Computed values

crystal  theory  structural energy difference relative to the Cmcm form [meV atom⁻¹]
low-cristobalite AlPO4  PBEsol  -41.81